Computed values

C11b niobium disilicide (I4/mmm) by DFT (LDA) => DOS within ~0.2 eV of E$_F$ 0.319 states/eV per atom, ⟨v$_F$⟩ 6.662 10⁵ m/s
SnSiN$_2$O (Cc) by SevenNet-0+D3(BJ) (machine-learned potential) (remark: without LO-TO splitting) => highest-frequency Γ mode without LO–TO splitting 943 cm⁻¹
GaB$_7$N$_8$ (Imm2), at a pressure of 0.5 GPa by rev-vdW-DF2 => directionally averaged hole effective mass (harmonic mean) 0.805 m₀
Ta$_4$NbVN$_6$ (P$\bar{6}$), at a pressure of 7.5 GPa by DFT-PBEsol => volume per atom 10.7 A^3/atom
Pb$_2$CoZnS$_4$ (P4/mmm), at a pressure of 2 GPa by DFT-PBEsol => volume per atom 23.1 A^3/atom
Ti$_3$VSi$_4$ (Pmmm) by DFT-PBE => DOS within ~0.2 eV of E$_F$ 0.649 states/eV per atom
NaCl-type calcium monotelluride by HSE06@PBE => computed smallest direct gap 3.653 eV
ordered Ta$_{0.5}$Nb$_{0.5}$As$_{0.5}$P$_{0.5}$ (Imm2), uniaxial strain ∥ [010]: +0.8% by DFT-r2SCAN => volume per atom 16.7 A^3/atom